Within PBEsol+SOC, cubic Ga3FeN4 (space group P-43m) (remark: not the ground state) is found to have a largest spin moment on one atom of 3.736 μB and a largest orbital moment on one atom, in size of 0.022 μB.
The (11-20) surface of NaNdSe2 (space group R-3m) (8.4 Å film) was studied in GGA-PBEsol, where its largest spin moment on one atom equals 3.117 μB.